formula	symmetry	method	wavelength (dip in reflectance) [nm]	reflectance (dip in reflectance) [%]
CrMnNi<sub>2</sub>	I-4m2	r²SCAN	720	55
La2Ir4AuGe3	P-4m2	r²SCAN	560	47
Ag<sub>4</sub>SF<sub>2</sub>	P2/m	r²SCAN	560	20
YCI	C2/m	r2SCAN+rVV10	510	16
YCu2GeSi	I4mm	r²SCAN	510	45
SrP<sub>5</sub>	P2<sub>1</sub>/m	r²SCAN	660	26
MnNi2Ir	I-4m2	r²SCAN	690	61
Mg<sub>6</sub>NiRh<sub>2</sub>	P4<sub>2</sub>/mnm	r²SCAN	420	46
Y<sub>6</sub>SbTe<sub>5</sub>	C2/m	r2SCAN+rVV10	560	13
YbAc<sub>2</sub>Mg	Fm-3m	r²SCAN	650	52
La<sub>2</sub>C<sub>2</sub>F	C2/c	r²SCAN	660	40
Li2Nd2Si3	Cmcm	r²SCAN	470	44